First-principles data

transition-state theory on rev-vdW-DF2//r2SCAN+rVV10 (no better than guessing on published processes) predicts that the initial uptake of (tert-butyl)phosphine with no inhibitor on Si0.5Ge0.5(100)-(2×1):Cl with one Cl bonded to each dimer atom versus amorphous SiO2 with 4.1 OH per square nanometre (at 10 Pa precursor) (remark: this method missed its lab check on sticking probabilities; first steps on ideal surfaces, not a film's selectivity; one patch of a glass that a learned potential made; the limits are for a further step that takes 1 s or no time; the slab has a lower form; this approach missed its lab check on selectivity; uptake on Cl-terminated SiGe may be too low; uptake on SiO2 may be too low) has a lower bound on log10 of the ratio of the uptake rate on Cl-terminated SiGe to that on SiO2 at 400 °C of 9.9, a lower bound on log10 of the ratio of the uptake rate on Cl-terminated SiGe to that on SiO2 at 500 °C of 8.8, a lower bound on log10 of the ratio of the uptake rate on Cl-terminated SiGe to that on SiO2 at 600 °C of 7.9, an upper bound of the log10 uptake rate on chlorine-terminated SiGe relative to SiO2 at 400 °C of 11.6, an upper bound of the log10 uptake rate on chlorine-terminated SiGe relative to SiO2 at 500 °C of 10.2 and an upper bound of the log10 uptake rate on chlorine-terminated SiGe relative to SiO2 at 600 °C of 9.2.